{"formula": "Si2GeO6", "sg": "C222", "xc": "DFT (PBE)", "remark": "doubtful: the cell and its end members may not have kept one structure", "energy of mixing from SiO2 and GeO2 in the P6222 structure [meV/atom]": 4.027}